First-principles data

Cl3 Rb1 Zn1 (P2₁, #4); r2SCAN meta-GGA; cell volume per atom 33.0 Å³ per atom
S2 Sn3 Te1 (P-3m1, #164); vdW-DF3-opt2; cell volume per atom 26.8 Å³ per atom
Pd3S (Cmcm); r2SCAN meta-GGA; cell volume per atom 15.8 Å³ per atom
Bi25 O38 (P1, #1); r2SCAN+rVV10; cell volume per atom 16.9 Å³ per atom